DFT results

| crystal | system | theory | remark | N 1s core-level binding energy (CLBE, Fermi-level reference, aligned to one measured peak) [eV] | ΔBE(N 1s) vs. the substrate peak [eV] |
|---|---|---|---|---|---|
| TiN(111) with a mixed O/OH termination (O:OH = 2:1) filling all sites of the next N layer | N atom (bonded to O, and to 3 Ti of the surface) of intact adsorbed NO, areal coverage of 1.08 per square nanometer | RPBE ΔSCF on r2SCAN+rVV10 geometries | its lab check passed, but had no case like this; an idealized termination; a bond of the surface opens | 397.55 | 0.34 |